We ran RPBE//rev-vdW-DF2 on scission of SiCl2F2* into SiCl2F* and F* on the (011) face of PtSi terminated by Si (axes b < a < c) (remark: not checked against measurements) and found that its reaction energy (each species adsorbed separately) is -1.14 eV. We ran RPBE//rev-vdW-DF2 on the reaction OH* → H* + O* on Ni-terminated δ-Ni2Si(100) (axes b < a < c) (remark: not checked against measurements) and found that its reaction energy (each species adsorbed separately) is 0.13 eV. We ran rev-vdW-DF2//r2SCAN+rVV10 on the reaction HfCp(OMe)3 → HfC8H12O3* + H* + H* (in which further bonds part too; HfCp(OMe)3 = (cyclopentadienyl)trimethoxohafnium) on bare W(110) (1.13 nm² cell) (remark: not checked against measurements; other bonds change too) and found that its reaction energy (from the separated reactants to the adsorbed products) is -5.36 eV. When the surface reaction WOF4* + SiCl3* ⟶ WOF3* + SiCl3F* on the Si-terminated tetragonal WSi2(112) slab is calculated with optB88-vdW//rev-vdW-DF2 (remark: this method puts whole depositions too far uphill), the reaction energy (each species adsorbed separately) is -1.06 eV. We ran rev-vdW-DF2 on the bond scission of adsorbed CH3CH2CH2 that gives CH3CH2CH* and H* on rhodium (111) (remark: not checked against measurements) and found that its reaction energy (each species adsorbed separately) is -0.40 eV. We ran optB88-vdW//r2SCAN+rVV10 on the reaction EtSH → SH* + C2H5* (EtSH = ethanethiol) on bare (111) face of copper (0.88 nm² supercell) (remark: not checked against measurements) and found that its reaction energy (from the separated reactants to the adsorbed products) is -0.61 eV. We ran optB88-vdW//rev-vdW-DF2 on the reaction SiF(CH3)2* → SiFCH3* + CH3* on Ru(0001) (remark: not checked against measurements) and found that its reaction energy (each species adsorbed separately) is -0.35 eV. When the reaction CH2N* → CH2* + N* on Si-terminated Mo3Si(110) is calculated with rev-vdW-DF2 (remark: not checked against measurements), the reaction energy (each species adsorbed separately) is 0.39 eV. When the reaction CoCp(CO)2 → Co(C5H5)(CO)* + CO (CoCp(CO)2 = dicarbonyl(cyclopentadienyl)cobalt) on amorphous SiO2 with 4.1 OH/nm² (1.45 nm² supercell) is calculated with rev-vdW-DF2//r2SCAN+rVV10 (remark: not checked against measurements; one patch of a glass that a learned potential made; the slab has a lower form), the reaction energy (from the separated reactants to the adsorbed products) is 1.25 eV, the reaction energy (from the separated reactants to the separated products) is 1.41 eV and the desorption energy of the gaseous product is 0.16 eV. We ran HSE06-D3(BJ)//r2SCAN+rVV10 on the reaction N-H* + SiH3(nBu) → N-SiH2(nBu)* + H2 (SiH3(nBu) = butylsilane) on amorphous Si3N4 with 4.3 NH2 and 4.3 NH per 100 Å² of surface (1.16 nm² supercell) (remark: not checked against measurements; its edge-sharing tetrahedra may be unusually reactive; one patch of a glass that a learned potential made; the slab has a lower form) and found that its reaction energy (from the separated reactants to the adsorbed products) is -1.04 eV, its reaction energy (from the separated reactants to the separated products) is -0.96 eV and its desorption energy of the gaseous product is 0.08 eV. We ran RPBE//rev-vdW-DF2 on the dissociation of SiI2OC(CH3)(CHC(CH3)(O))* into acac* and SiI2* on Si-terminated IrSi(011) (b < a < c setting) (acac: acetylacetonate) (remark: not checked against measurements) and found that its reaction energy (each species adsorbed separately) is -0.04 eV. When HCOOH(ads) → HCO(ads) + OH(ads) on Co(0001) is calculated with rev-vdW-DF2 (remark: not checked against measurements), the reaction energy (each species adsorbed separately) is -0.39 eV. We ran optB88-vdW//rev-vdW-DF2 on CHCCCHCHC(ads) → CCHCHC(ads) + CHC(ads) on Ir(211) (remark: not checked against measurements) and found that its reaction energy (each species adsorbed separately) is -0.30 eV. When CCCC* → 2 C2* on Mo(321) is calculated with RPBE//rev-vdW-DF2 (remark: not checked against measurements), the reaction energy (each species adsorbed separately) is -1.10 eV. When the reaction cyclo[C(CH2CH3)CH2CH2CHCH]* → EtCpH* + H* on Al/Ni-terminated NiAl(110) (EtCpH: 1-ethylcyclopentadiene) is calculated with optB88-vdW//rev-vdW-DF2 (remark: not checked against measurements), the reaction energy (each species adsorbed separately) is 0.15 eV. We ran ωB97M-V//r2SCAN+rVV10 on the reaction O-H* + SiH4 → O-SiH3* + H2 on a-Si2N2O (NH2: 1.7 nm⁻², OH: 3.4 nm⁻², NH: 3.4 nm⁻²) (1.18 nm² supercell) (remark: not checked against measurements; its edge-sharing tetrahedra may be unusually reactive; one patch of a glass that a learned potential made; the slab has a lower form) and found that its reaction energy (from the separated reactants to the separated products) is -1.00 eV. When the bond scission of adsorbed PtO2 that gives PtO* and O* on platinum (111) is calculated with RPBE//rev-vdW-DF2 (remark: this method puts whole depositions too far uphill), the reaction energy (each species adsorbed separately) is -0.02 eV. When the reaction Ni(cyclo[C(CHCH3)CHCHCHCH])* → Ni* + cyclo[C(CHCH3)CHCHCHCH]* on Si-terminated NiSi2(111) is calculated with r2SCAN+rVV10//rev-vdW-DF2 (remark: this method puts whole depositions too far uphill; a bond is so stretched that an adsorbate may be little more than its pieces), the reaction energy (each species adsorbed separately) is 0.06 eV. When the reaction O-H* + HfCp2Cl2 → O-Hf(C5H5)2Cl* + HCl (HfCp2Cl2 = dichlorobis(cyclopentadienyl)hafnium) on amorphous Ta2O5 with 4.7 OH/nm² (1.27 nm² supercell) is calculated with rev-vdW-DF2//r2SCAN+rVV10 (remark: not checked against measurements; one patch of a glass that a learned potential made; the slab has a lower form), the reaction energy (from the separated reactants to the adsorbed products) is -0.84 eV, the reaction energy (from the separated reactants to the separated products) is -0.45 eV, the reaction energy (from the separated reactants to the separated products, with the surface annealed) is -0.57 eV and the desorption energy of the gaseous product is 0.39 eV. We ran r2SCAN+rVV10//rev-vdW-DF2 on Si2H6* + F* → SiH3SiH2* + HF* on Ru/Si-terminated CsCl-type RuSi(110) (remark: not checked against measurements; an adsorbate has partly split; a bond is so stretched that an adsorbate may be little more than its pieces) and found that its reaction energy (each species adsorbed separately) is 1.10 eV. We ran rev-vdW-DF2//r2SCAN+rVV10 on the reaction O-H* + HfI4 → O-HfI3* + HI at a full inhibitor layer of butylphosphonic acid (bound by BuPO3H2 + OH* → PC4H10O3* + H2O; 3.3 per nm²), less one molecule per cell, on amorphous HfO2 with 6.7 OH/nm² (1.19 nm² supercell) (remark: not checked against measurements; one patch of a glass that a learned potential made) and found that its reaction energy (from the separated reactants to the separated products) is -0.23 eV. We ran optB88-vdW//r2SCAN+rVV10 on the reaction Si-H* + Mo(MeCp)(CO)2(NO) → Si-Mo(CO)2(NO)* + MeCpH (Mo(MeCp)(CO)2(NO) = dicarbonyl(methylcyclopentadienyl)(nitrosyl)molybdenum) on Si(100)-(2×1):H with one H per dimer atom (1.18 nm² supercell) (remark: not checked against measurements) and found that its reaction energy (from the separated reactants to the adsorbed products) is 0.68 eV, its reaction energy (from the separated reactants to the separated products) is 1.57 eV and its desorption energy of the gaseous product is 0.89 eV. We ran optB88-vdW//rev-vdW-DF2 on the CoH(PF3)4* + H* -> Co(PF3)4* + H2* step on the Si-terminated CoSi2(111) slab (remark: this method puts whole depositions too far uphill; the surface itself rearranges) and found that its reaction energy (each species adsorbed separately) is 0.76 eV. We ran RPBE//rev-vdW-DF2 on the reaction CH3NH* → CH3* + NH* on Si-terminated ZrSi2(021) (axes c < a < b) (remark: not checked against measurements) and found that its reaction energy (each species adsorbed separately) is -0.62 eV. When the reaction Cl* + H* → HCl(g) (recombinative desorption) at the two atoms of one dimer (Si-Cl and Si-H) on otherwise clean Si(001) 2×1 surface with one Ga atom in the nearest equivalent outermost-layer site not bonded to the site (2.36 nm² surface cell) is calculated with r2SCAN+rVV10 (remark: not checked against measurements), the reaction energy (to the separated products) is 2.93 eV. We ran rev-vdW-DF2//r2SCAN+rVV10 on the reaction Si-H* + SiH2Cl2 → Si-Cl* + SiH3Cl on H-terminated Si0.5Ge0.5(100)-(2×1) (one H per dimer atom) (1.22 nm² supercell) (remark: not checked against measurements; one random arrangement of the alloy) and found that its reaction energy (from the separated reactants to the adsorbed products) is -0.26 eV, its reaction energy (from the separated reactants to the separated products) is -0.03 eV and its desorption energy of the gaseous product is 0.23 eV. We ran RPBE//r2SCAN+rVV10 on the reaction Cl* + H* → HCl(g) (recombinative desorption) at neighbouring atoms of two dimers in one row (Ge-Cl and Ge-H) on otherwise H-covered Ge(001)-2×1 (2.56 nm² cell) (remark: not checked against measurements) and found that its reaction energy (to the separated products) is 1.66 eV. When the dissociation of adsorbed TiNI2 into adsorbed TiNI and I on the N/Ti-terminated TiN(100) surface is calculated with RPBE//rev-vdW-DF2 (remark: this method puts whole depositions too far uphill), the reaction energy (each species adsorbed separately) is 0.82 eV. When the splitting of Al(C2H5)Cl2* into AlCl2* and C2H5* on the Al3Ta(110) surface with aluminum as the outermost layer is calculated with RPBE//rev-vdW-DF2 (remark: this method puts whole depositions too far uphill), the reaction energy (each species adsorbed separately) is 0.46 eV. When the reaction Mo(C6H6)2* → Mo(cyclo[CCHCHCHCHCH])(C6H6)* + H* on Si-terminated tetragonal MoSi2(112) is calculated with RPBE//rev-vdW-DF2 (remark: this method puts whole depositions too far uphill), the reaction energy (each species adsorbed separately) is -1.79 eV. We ran rev-vdW-DF2 on SiClI3(ads) → SiI3(ads) + Cl(ads) on Si-terminated TaSi2(10-12) (remark: not checked against measurements) and found that its reaction energy (each species adsorbed separately) is -1.41 eV. We ran r2SCAN+rVV10 on the reaction MoCl5 → MoCl4* + Cl* at a full inhibitor layer of (dimethylamino)trimethylsilane (bound by SiMe3(NMe2) → SiC4H12N* + CH3*; 0.9 per nm²) on pristine amorphous Al2O3 (1.11 nm² supercell) (remark: not checked against measurements; one patch of a glass that a learned potential made) and found that its reaction energy (from the separated reactants to the adsorbed products) is -1.61 eV.